{"compound": "Hf2PbC", "space_group": "P63/mmc", "system": "+1.5% biaxial strain in the (0001) plane", "method": "HSE06", "theoretical band gap [eV]": 0.00}
{"compound": "trigonal ordered In₀.₂₅Ga₀.₇₅P₀.₇₅Sb₀.₂₅", "space_group": "P3m1, no. 156", "system": "(11-20)-plane biaxial strain: -1.6%", "method": "HSE06", "theoretical band gap [eV]": 0.25}
{"compound": "cubic CoGaRuTi", "space_group": "F-43m, no. 216", "method": "rSCAN", "theoretical band gap [eV]": 0.00}
{"compound": "orthorhombic ordered ZnS₀.₂₅Te₀.₇₅", "space_group": "Pmm2, no. 25", "method": "evGW@r2SCAN", "theoretical band gap [eV]": 2.33}
{"compound": "monoclinic AsAu₂O₈P", "space_group": "C2, no. 5", "method": "HSE06", "theoretical band gap [eV]": 3.60}
{"compound": "tetragonal SbTa₂Ti", "space_group": "P4₂/mmc, no. 131", "method": "HSE06", "theoretical band gap [eV]": 0.00}
{"compound": "rhombohedral cesium hexafluoroosmate(V)", "space_group": "R-3, no. 148", "system": "uniaxial [1-100] strain of +3%, laterally clamped", "method": "PBEsol", "theoretical band gap [eV]": 1.27}
{"compound": "wurtzite-stannite Ag₂S₄SiZn", "system": "(001)-plane biaxial strain: -1%", "experimental value": "unstrained Ag2S4SiZn (monoclinic, Pc): band gap = 3.28 eV (direct)", "method": "r2SCAN", "theoretical band gap [eV]": 1.87}
{"compound": "tetragonal AgTi₂", "space_group": "I4/mmm, no. 139", "system": "-1.5% axial strain in the [001] direction", "method": "TM", "theoretical band gap [eV]": 0.00}
{"compound": "rhombohedral NiO₄Sr₃", "space_group": "R-3c, no. 167", "method": "r2SCAN", "theoretical band gap [eV]": 1.19}
{"compound": "ScInO3", "space_group": "R-3", "method": "PBEsol0", "theoretical band gap [eV]": 5.53}
{"compound": "Fr2MnCl6", "space_group": "Fm-3m", "method": "PBEsol+U", "theoretical band gap [eV]": 0.99}
{"compound": "orthorhombic Ba₂CuGe₆Ni", "space_group": "Amm2, no. 38", "system": "pressure: 4 GPa", "method": "HSE06", "theoretical band gap [eV]": 0.00}
{"compound": "chalcopyrite CuGaTe2", "space_group": "I-42d", "system": "+0.75% uniaxial strain along [001]", "experimental value": "unstrained CuGaTe2 (chalcopyrite, I-42d): band gap = 1.24 eV", "method": "optB88-vdW", "theoretical band gap [eV]": 0.00}
{"compound": "rhombohedral Al₄CuIr₂", "space_group": "R-3m, no. 166", "system": "under +2.25% shear between [1-100] and [11-20]", "method": "vdW-DF-C09", "theoretical band gap [eV]": 0.00}
{"compound": "tetragonal AgGa₂LiS₄", "space_group": "I-42m, no. 121", "system": "(001)-plane biaxial strain: +1.2%", "method": "LDA", "theoretical band gap [eV]": 1.42}
{"compound": "Zn2ScPd3", "space_group": "P4/mmm", "method": "optB88-vdW", "theoretical band gap [eV]": 0.00}
{"compound": "rhombohedral AuClINa", "space_group": "R3m, no. 160", "method": "optPBE-vdW", "theoretical band gap [eV]": 2.12}
{"compound": "HgGeS", "space_group": "P3m1", "system": "+2.4% biaxial strain in the (0001) plane", "method": "rVV10", "theoretical band gap [eV]": 0.25}
{"compound": "Cs3Ag2Cl2Br3", "space_group": "I4/mmm", "method": "rMS-RPBEl", "theoretical band gap [eV]": 2.53}
{"compound": "LaCuGa2", "space_group": "R-3m", "method": "HSE06", "theoretical band gap [eV]": 0.00}
{"compound": "cubic Ru₂WZn", "space_group": "Fm-3m, no. 225", "system": "pressure: 2.5 GPa", "method": "WC", "theoretical band gap [eV]": 0.00}
{"compound": "rhombohedral ordered MgS₀.₅Te₀.₅", "space_group": "R3m, no. 160", "system": "under +4.5% shear between [1-100] and [0001]", "method": "PBEsol", "theoretical band gap [eV]": 1.36}
{"compound": "orthorhombic ordered AlP₀.₅Sb₀.₅", "space_group": "Pmc2₁, no. 26", "method": "CAM-B3LYP", "theoretical band gap [eV]": 4.15}
{"compound": "tetragonal AgI₄In", "space_group": "I-4, no. 82", "system": "pressure: 3 GPa", "method": "EV93", "theoretical band gap [eV]": 2.03}
{"compound": "orthorhombic dicopper tin trisulfide", "space_group": "Imm2, no. 44", "method": "HISS", "remark": "doubtful", "theoretical band gap [eV]": 1.16}
{"compound": "monoclinic ordered AgAlS₀.₅Te₀.₅Se", "space_group": "C2, no. 5", "method": "PBEsol", "theoretical band gap [eV]": 1.15}
{"compound": "tetragonal Al₃AsP₂", "space_group": "P-4m2, no. 115", "system": "pressure: 2 GPa", "method": "DD-RSH-CAM", "theoretical band gap [eV]": 2.17}
{"compound": "ThCdNAs", "space_group": "R-3m", "system": "-0.75% uniaxial strain along [11-20]", "method": "revPBE0+SOC", "theoretical band gap [eV]": 1.55}
{"compound": "Sb3GaS4Te2", "space_group": "Cm", "method": "revTPSS", "theoretical band gap [eV]": 0.00}
{"compound": "BaCaPBr", "space_group": "R-3m", "method": "HSE06", "theoretical band gap [eV]": 2.89}
{"compound": "monoclinic Pb₆S₅", "space_group": "C2/m, no. 12", "system": "(001)-plane biaxial strain: +1%", "method": "mBEEF", "theoretical band gap [eV]": 0.00}